Simulation summary

| Formula | Symmetry | System | Functional | Remark | Result |
|---|---|---|---|---|---|
| YCu6O8Cl | Fm-3m, no. 225 | - | HSE | - | N(E) within ~0.4 eV of E_F 0.364 states/eV per atom |
| Zr2TiAl3 | P63/mmc, no. 194 | neutral Zr_Al defect, 36-atom cell | HSE | doubtful: the average over energy may be far from the value at the Fermi level itself, and can even change the other way | N(E) within ~0.4 eV of E_F 0.617 states/eV per atom |
| Ni2Ge | P63/mmc, no. 194 | - | HSE | - | N(E) within ~0.4 eV of E_F 0.397 states/eV per atom |
| LaIr2B2N | I4/mmm | S substituting for N, 1 in 5 | LDA | - | N(E) within ~0.4 eV of E_F 0.171 states/eV per atom |
| ZrCu2Zn10 | P-1 | Mg substituting for Zn (10-fold site), 1 in 20 | SOGGA | - | N(E) within ~0.4 eV of E_F 0.300 states/eV per atom |
| ThBrCl | P21/m, no. 11 | Se_Br defect, 1 in 8 | rMS-RPBEl | - | N(E) within ~0.4 eV of E_F 0.463 states/eV per atom |
| Co5Ag2Cu | P3m1, no. 156 | Cd_Ag defect (next to 6 Ag and 6 Co), 25% Cd | AM05 | - | N(E) within ~0.4 eV of E_F 0.916 states/eV per atom; degree of spin polarisation around E_F -59.83 %; net spin magnetic moment per cell 15.95 Bohr magnetons; largest single-site spin moment (m_max) 1.669 Bohr magnetons |
| SrPtAl2Si | Fmm2, no. 42 | - | rSCAN | - | N(E) within ~0.4 eV of E_F 0.321 states/eV per atom |
| Zr5Mo | P4/mmm, no. 123 | Mn_Zr defect (next to 4 Mo and 9 Zr), 1 in 20 | r²SCAN | - | N(E) within ~0.4 eV of E_F 1.247 states/eV per atom; degree of spin polarisation around E_F 1.54 %; net spin magnetic moment per cell 1.301 Bohr magnetons; largest single-site spin moment (m_max) 3.757 Bohr magnetons |
| Ca3Al4Sn2 | P31m, no. 157 | - | r2SCAN+D3(BJ)-ATM | - | N(E) within ~0.4 eV of E_F 0.314 states/eV per atom |
| NbRuNiAl | F-43m | - | GGA-PBEsol | - | N(E) within ~0.4 eV of E_F 0.947 states/eV per atom |
| MgCu5 | P6/mmm, no. 191 | Mn_Mg defect, 1 in 6 | HSE03 | - | N(E) within ~0.4 eV of E_F 0.280 states/eV per atom; degree of spin polarisation around E_F -0.89 %; net spin magnetic moment per cell 4.609 Bohr magnetons; largest single-site spin moment (m_max) 4.661 Bohr magnetons |
| famatinite-type Cu3AsSe4 | - | Ir_Cu defect (site 2 of 2), 1 in 12 | GGA-PBEsol | - | N(E) within ~0.4 eV of E_F 0.406 states/eV per atom |
| Sc3Zn7Ga2 | C2/m, no. 12 | - | LDA | - | N(E) within ~0.4 eV of E_F 0.629 states/eV per atom |
| Sr2PdGe2 | C2/m, no. 12 | - | r²SCAN | - | N(E) within ~0.4 eV of E_F 0.496 states/eV per atom |
| Co6GaAl5 | Cmmm, no. 65 | neutral V_Co defect (next to 6 Al and 2 Ga), 36-atom cell | HSE | doubtful: the average over energy may be far from the value at the Fermi level itself, and can even change the other way | N(E) within ~0.4 eV of E_F 0.195 states/eV per atom |
| HfTiAsP | P-6m2, no. 187 | Si_As defect (next to 6 Hf), 25% Si | TASK | - | N(E) within ~0.4 eV of E_F 0.386 states/eV per atom |
| cubic BaNbO3 | - | Rb_Ba defect, 1 in 8 | HSE | - | N(E) within ~0.4 eV of E_F 0.225 states/eV per atom |
| Ba11CaSi24 | R-3m, no. 166 | - | HSE | - | N(E) within ~0.4 eV of E_F 0.472 states/eV per atom |
| Ag3Zn3In | P63/m | neutral Ag vacancy, 28-atom cell | HISS | - | N(E) within ~0.4 eV of E_F 0.226 states/eV per atom |
| ordered W1.5Mo1.5Al | R32, no. 155 | - | rSCAN | - | N(E) within ~0.4 eV of E_F 0.387 states/eV per atom |
| TiTaCo3Cu | R3m | Nb substituting for Ti, 1 in 4 | GGA-PBEsol | - | N(E) within ~0.4 eV of E_F 1.329 states/eV per atom |
| RuRh4Ni | Pm | - | MS-PBEl | - | N(E) within ~0.4 eV of E_F 1.403 states/eV per atom; degree of spin polarisation around E_F -3.42 %; largest single-site spin moment (m_max) 0.592 Bohr magnetons |
| Ag5Al3 | C2/m, no. 12 | neutral V_Ag defect (site 1 of 3), 24-atom cell | HSE | - | N(E) within ~0.4 eV of E_F 0.217 states/eV per atom |